First-principles data

lone niobium adatom on suspended monolayer graphene with a subnanometre pore of one missing C6 ring, its 6 rim atoms replaced by nitrogen, where it lands
functional: r2SCAN+rVV10
Bader charge on the Nb atom: 1.52 e
closest Nb–N distance: 2.21 Å

monoclinic HfO2 (P2_1/c, #14), N_{O}–H_{i}, charge +1, spin 1/2, on the O site with 3 Hf at a mean 2.08 Å, about C1 symmetry, nucleus: O with 3 Hf at 2.05 to 2.16 Å, 2.5 Å from the atom with the most spin
functional: HSE06
remark: this charge is never the stable one
principal component of A(¹⁷O) with the smallest absolute value: -4.67 MHz
intermediate-magnitude principal value of the ¹⁷O hyperfine tensor: -5.08 MHz
¹⁷O HFC principal value Aii (greatest in magnitude): -56.8 MHz
core-polarisation term of the isotropic ¹⁷O HFCC: 14.5 MHz